First-principles data

Al8ZnPt3IrNi6Nb (1110) surface (Imm2) by r2SCAN meta-GGA (remark: on the NbNi3IrPtZnAl4 side of (1 1 10), C next to Nb, H to Ir) => adsorption energy ΔE_ads of CH4 dissociated into neighboring fragments, calculated with r2SCAN -0.36 eV